With revPBE, we obtain for cubic RePdAgIn in F-43m a Fermi-level density of states of 0.439 states/eV per atom, an average electron speed at the Fermi level of 5.439 10⁵ m/s, a spin polarisation in the vicinity of the Fermi level of 22.17 % and a maximum spin magnetic moment on a single atom of 2.186 μB.

With PBE, we obtain for NbSSe in R3m a Fermi-level density of states of 0.919 states/eV per atom and an average electron speed at the Fermi level of 2.465 10⁵ m/s.

With optB86b-vdW, we obtain for trigonal ScGe2InTe5 in P3m1 a Fermi-level density of states of 0.146 states/eV per atom.

With r²SCAN, we obtain for TiWAl in P-6m2 (at 2.5 GPa) a Fermi-level density of states of 0.395 states/eV per atom and an average electron speed at the Fermi level of 5.386 10⁵ m/s.

Calculations on orthorhombic CuZnInSb2 in Pmmm (external pressure of 1.5 GPa) with r²SCAN (remark: doubtful) yield a Fermi-level density of states of 0.436 states/eV per atom.

Calculations on orthorhombic MnPtPd2Ni4 in Pmmm with LDA (VWN) yield a Fermi-level density of states of 1.580 states/eV per atom, a spin polarisation in the vicinity of the Fermi level of -48.66 % and a maximum spin magnetic moment on a single atom of 3.406 μB.

Calculations on monoclinic Ag2CuSn in P2_1/m (+4.5% (100) biaxial strain) with LDA yield a Fermi-level density of states of 0.261 states/eV per atom, a strain energy E_s of 22.30 meV/atom and an avg. in-plane stress (+ = tension) of 4.317 GPa.

Calculations on hexagonal Gd2Au2GaBi in P-6m2 with PBE+U yield a Fermi-level density of states of 0.540 states/eV per atom, a spin polarisation in the vicinity of the Fermi level of 17.74 % and a maximum spin magnetic moment on a single atom of 7.001 μB.

Calculations on Sn4CuAu3 in P-3m1 with rSCAN yield a Fermi-level density of states of 0.324 states/eV per atom.

Calculations on Cr2MoCN2 in Amm2 (at 2 GPa) with PBE yield a Fermi-level density of states of 0.604 states/eV per atom.

With rVV10, we obtain for orthorhombic TlInAsBr in Fmmm (+2% (100) biaxial strain) a Fermi-level density of states of 0.183 states/eV per atom.

Calculations on orthorhombic W2AlNi in Pmm2 (external pressure of 8 GPa) with PBE yield a Fermi-level density of states of 0.971 states/eV per atom and an average electron speed at the Fermi level of 2.650 10⁵ m/s.

Calculations on hexagonal MoP in P6_3/mmc (under uniaxial strain of -3% in the [1-100] direction) with r²SCAN (remark: doubtful) yield a Fermi-level density of states of 0.406 states/eV per atom.

With LDA, we obtain for hexagonal NbMoS4 in P-6m2 (+3% biaxial strain parallel to (0001), zero out-of-plane strain) a Fermi-level density of states of 0.466 states/eV per atom, a strain energy E_s of 25.33 meV/atom and an avg. in-plane stress (+ = tension) of 7.417 GPa.

With rev-vdW-DF2, we obtain for hexagonal VMoSe4 in P-6m2 (external pressure of 6 GPa) a Fermi-level density of states of 0.357 states/eV per atom, a spin polarisation in the vicinity of the Fermi level of -31.03 % and a maximum spin magnetic moment on a single atom of 0.647 μB.

With r2SCAN+rVV10, we obtain for trigonal Mn2AsBr in P3m1 (external pressure of 1 GPa) a Fermi-level density of states of 0.248 states/eV per atom, an average electron speed at the Fermi level of 1.773 10⁵ m/s and a maximum spin magnetic moment on a single atom of 4.010 μB.

With optB88-vdW, we obtain for tetragonal Cs2AuSbCl6 in P4/mmm (external pressure of 3 GPa) (remark: doubtful) a Fermi-level density of states of 0.120 states/eV per atom.

With PBE, we obtain for Si2CGe in R3m (+3% uniaxial strain along [0001], other dimensions held) a Fermi-level density of states of 0.231 states/eV per atom, an average electron speed at the Fermi level of 7.380 10⁵ m/s, a strain energy E_s of 10.14 meV/atom and a stress along the uniaxial loading direction (positive for tension) of 6.872 GPa.

Calculations on VMn in Pm-3m (-1% biaxial strain in the (001) plane) with PBEsol yield a Fermi-level density of states of 0.291 states/eV per atom, an average electron speed at the Fermi level of 5.939 10⁵ m/s, a strain energy E_s of 4.599 meV/atom and an avg. in-plane stress (+ = tension) of -6.239 GPa.

With r²SCAN, we obtain for monoclinic PbIn9 in C2 (constrained to the PbSn9 lattice) (remark: doubtful) a Fermi-level density of states of 0.479 states/eV per atom.

With PBEsol, we obtain for tetragonal MnCo in P4/mmm (-3% biaxial strain parallel to (110), zero out-of-plane strain) a Fermi-level density of states of 1.147 states/eV per atom, an average electron speed at the Fermi level of 3.480 10⁵ m/s, a spin polarisation in the vicinity of the Fermi level of 17.82 %, a maximum spin magnetic moment on a single atom of 0.637 μB, a strain energy E_s of 40.74 meV/atom and an avg. in-plane stress (+ = tension) of -23.23 GPa.

Calculations on LaYPt4Ge4 in P4mm (on the lattice of LaYPt4Si4) with PBEsol yield a Fermi-level density of states of 0.558 states/eV per atom.

With PBE, we obtain for cubic InMo in Pm-3m a Fermi-level density of states of 0.957 states/eV per atom and an average electron speed at the Fermi level of 4.868 10⁵ m/s.

Calculations on NiAs-type CuSn with optB88-vdW yield a Fermi-level density of states of 0.324 states/eV per atom and an average electron speed at the Fermi level of 11.47 10⁵ m/s.